Simulation summary

## gray tin (tin)
PBE results
remark: doubtful
D(E) averaged from about 0.2 eV below to about 0.2 eV above EF: 0.088 states/eV per atom

## silver (Ag) (#166), (10-11) face, 4.9-Å-thick slab
r2SCAN results
D(E) averaged from about 0.2 eV below to about 0.2 eV above EF: 0.294 states/eV per atom

## L10 NiFe (#123), (110) face, 5.3-Å-thick slab
RPBE results
D(E) averaged from about 0.2 eV below to about 0.2 eV above EF: 0.995 states/eV per atom
DOS spin polarization near EF: -62.79 %
max. atomic spin moment ms: 3.054 μB

## ThCoGa4 (#63), (110) face, 11.9-Å-thick slab
PBEsol results
D(E) averaged from about 0.2 eV below to about 0.2 eV above EF: 0.501 states/eV per atom

## ScNbS4 (#10)
LDA results
D(E) averaged from about 0.2 eV below to about 0.2 eV above EF: 0.144 states/eV per atom

## IrCoNiSi6 (#44)
PBE results
D(E) averaged from about 0.2 eV below to about 0.2 eV above EF: 0.263 states/eV per atom

## WMoC2 (#187)
PBEsol results
D(E) averaged from about 0.2 eV below to about 0.2 eV above EF: 0.182 states/eV per atom
average electron speed at the Fermi level: 5.432 10⁵ m/s

## IrGe (Pnma), (001) surface, 9.4 Å film
rev-vdW-DF2 results
remark: doubtful: the average over energy may be far from the value at the Fermi level itself, and can even change the other way
D(E) averaged from about 0.2 eV below to about 0.2 eV above EF: 0.409 states/eV per atom